DFT results

| Compound | Case | Functional | Remark | Ni-Si bond length (min) [angstrom] | Largest bond length d(Ni–Si) [angstrom] | Shortest Ni(surface)–C(adsorbate) bond length [angstrom] | Maximum Ni–C bond distance to the adsorbate [angstrom] |
|---|---|---|---|---|---|---|---|
| bare Pnma-NiSi(010) (shortest cell edge along b) | surface Ni atom (bonded to 4 Si, and to 2 C of the adsorbate; 0.2 Å above the adsorbate-free surface's top heavy atom) beside reacted MgCp2 (split into C5H5Mg (on Ni) and C5H5 (on Ni and Si)), coverage 0.89 per nm² | r2SCAN+rVV10 | the thin slab distorts; the surface is metastable, as it has a lower form; other products may be lower | 2.22 | 2.35 | 2.20 | 2.23 |